Simulation summary

Compound; Space group; Theory; E − E_2H [meV/atom]
MoTe2; P63mc; rVV10; 7.43